Computed values

Ta2NbS2 (space group Aem2, No. 39) was studied in r2SCAN+rVV10, where its energy of formation equals -0.9 eV/atom. BiUO4 (space group C2/c, No. 15) was studied in r²SCAN, where its energy of formation equals -2.6 eV/atom. Within r²SCAN, IrSi3P3 (space group R3m, No. 160) is found to have an energy of formation of -0.4 eV/atom. Within r2SCAN+rVV10, MgNi2F6 (space group P42/mnm) is found to have an energy of formation of -2.8 eV/atom. Cs2BaW2O8 (space group R-3m, No. 166) was studied in r²SCAN, where its energy of formation equals -2.6 eV/atom. NaLa3V4O12 (space group P1) was studied in r2SCAN+U, where its energy of formation equals -3.1 eV/atom. magnesium bismuthide (Mg3Bi2) (space group Ia-3, No. 206) (no spin) was studied in r²SCAN, where its energy of formation equals -0.3 eV/atom. In the lab, Mg3Bi2 (P-3m1) shows a formation enthalpy of -126.8 kJ/mol. sodium auride (NaAu) (space group P6_3/mmc, No. 194) was studied in r²SCAN, where its energy of formation equals -0.4 eV/atom. Ni3Sb4O6F6 (space group I-43m, No. 217) was studied in r²SCAN, where its energy of formation equals -1.8 eV/atom. CaCuBi (space group P6_3/mmc, No. 194) (no spin) was studied in r2SCAN+rVV10, where its energy of formation equals -0.6 eV/atom. Lu2MgTiO6 (space group Cm, No. 8) was studied in r2SCANh, where its energy of formation equals -3.6 eV/atom. CsNpF6 (space group R-3, No. 148) was studied in r²SCAN, where its energy of formation equals -3.6 eV/atom. Within r²SCAN, Ba4ZnS5 (space group C2/m) is found to have an energy of formation of -2.1 eV/atom. Within r²SCAN, Mg3ZnO4 (space group P2/c, No. 13) is found to have an energy of formation of -2.6 eV/atom. Within r²SCAN, Lu2Rh17 (space group R-3m) is found to have an energy of formation of -0.1 eV/atom. iron antimonate (FeSbO4) (space group I4_1md, No. 109) was studied in r2SCAN+U, where its energy of formation equals -1.7 eV/atom.